Calculated properties

MnBeS2 [I-42d, tetragonal] by DFT-r2SCAN => conduction-band effective mass 2.02 m_e
ZrHgCu2S2Te2 [C2, monoclinic] by DFT-r2SCAN => conduction-band effective mass 0.36 m_e
Ir4P4Se3S [R3, rhombohedral] by DFT-PBEsol => conduction-band effective mass 0.54 m_e
Cd2SnS3 [C2/m], C2/m order by DFT-r2SCAN => conduction-band effective mass 0.24 m_e